Simulation summary

La2NiSnS6 (P2_1/c, #14) by r2SCAN+rVV10 => calculated smallest direct band-gap energy Eg,dir 1.09 eV
(1 -1 1) Ag2CuSO3F4 surface (P1, #1) by r2SCAN => surface energy per unit area 0.19 J m-2
Fe5GeSi4 (P2_12_12_1, #19) by r2SCAN => average volume per atom 11.3 Å³/atom
Cu3NiO6 (C2/m, #12) by r2SCAN+U => formation enthalpy -0.69 eV atom⁻¹